Q: What does r²SCAN give for potassium dodecahydro-closo-dodecaborate [Fm3̄, #202]?
A: The shear modulus G is 5.9 GPa, the E is 15.3 GPa, the negative ratio of transverse to axial strain is 0.31, the density is 1.24 g/cm^3, the bulk modulus under hydrostatic loading is 13.2 GPa and the universal elastic anisotropy index is 0.12.

Q: What does r²SCAN give for Al₂Au₅Mn [Pbam, #55]?
A: The electric field gradient V_zz at Mn is 1.34 ×10²¹ V/m², the quadrupole asymmetry parameter for manganese is 0.21, the modulus of the manganese nuclear quadrupole coupling e²Qq/h is 10.7 MHz, the max. NQR freq. (Mn) is 3.17 MHz, the electric field gradient V_zz at Al is -0.70 ×10²¹ V/m² and the quadrupole asymmetry parameter for aluminum is 0.45.